Crystal, Symmetry, Method, Result
Y2Ag2Ga3, Cmcm, r²SCAN, principal component of the electric field gradient at the silver site -5.98 ×10²¹ V/m²; asymmetry parameter of the electric field gradient at Ag 0.46
monoclinic Zn11ScSi, "C2/m, monoclinic", r²SCAN, small-sphere absorption in water over the 400–700 nm range 7.3 μm²/μm³; small-sphere absorption in water over the 700–1350 nm range 2.8 μm²/μm³